Simulation summary

r²SCAN+rVV10 run on TlSmSiSe4 (No. 11) finished: splitting of the top two valence bands = 0.19 eV
DFT-r2SCAN run on NaEr(PO4)F (No. 12) finished: splitting of the top two valence bands = 0.00 eV
r²SCAN+rVV10 run on C9H10O4 (P1) finished: splitting of the top two valence bands = 0.97 eV
r²SCAN+rVV10 run on C13H13N5S (No. 2) finished: splitting of the top two valence bands = 0.00 eV
DFT-r2SCAN run on Mg2Nb2O7 (C2/m) finished: splitting of the top two valence bands = 0.35 eV
DFT-r2SCAN run on KBC4O8 (No. 63) finished: splitting of the top two valence bands = 0.00 eV
r²SCAN+rVV10 run on KTl3Cl4 (No. 65) finished: splitting of the top two valence bands = 1.23 eV
r²SCAN+rVV10 run on Tl3BrF2 (No. 11) finished: splitting of the top two valence bands = 0.00 eV